DFT results

* amorphous InGaZnO4 of low density (5.53 g/cm³), 10 non-hydroxyl O atoms (those within 4 Å of the defect) at interstitial H (charge -1; as a hydroxyl; nearest metals Ga at 2.4 Å, Ga at 2.5 Å, Zn at 2.5 Å, Zn at 2.7 Å and In at 2.9 Å): DFT (r2SCAN) (remark: not checked against measurements; a learned potential made the glass; metals trap two of the electrons, and in HSE06 such forms are almost never as stable as charge +1; includes a lasting rearrangement of the glass; without the cell's charged background, about 0.2 eV higher per unit of positive charge) site-averaged initial-state O 1s CLBE shift relative to the same sites without the defect 0.15 eV